At the r2SCAN+rVV10 level, a rearranged form of bare C54-TiSi₂(001), after adsorbing 0.6 I per nm² (1.57 nm² cell) (remark: from a provisional projection) shows a pre-modification mean ICOHP of intact back-bonds to Si and Ti at surface Ti sites that receive 1 added I of -1.87 eV and a bond-averaged ICOHP after surface treatment for the surviving backbonds to Si and Ti of a surface Ti atom with 1 newly attached I of -1.72 eV.